At the r2SCAN, initial state alone level, NbMo2Al (#40) (element: Al) shows a mean initial-state Al 2p3/2 core-level binding energy of 70.82 eV and a maximum Al 2p3/2 BE difference between sites (initial-state estimate) of 0.00 eV.